Simulation summary

Task: estimate the harmonic transition-state theory on rev-vdW-DF2 result for the reaction Ir(hfac)(CO)2* + O* → Ir(CF3C(O)CC(CF3)O)(CO)2* + OH* on Ir(211) precovered with 5.5 O per nm² (1.82 nm² cell, hfac: hexafluoroacetylacetonate) (remark: this method missed its lab check on clean surfaces' barriers; the layer rearranges into a higher form than its reference, and a lower one may exist; the search may have missed a lower arrangement of the layer; may be too fast, as any rise to the separated fragments isn't counted).
Answer: log10(kf/s⁻¹) at 200 °C, per site at unit coverages 4.8, log10(kf/s⁻¹) at 300 °C, per site at unit coverages 6.3 and log10(kf/s⁻¹) at 400 °C, per site at unit coverages 7.3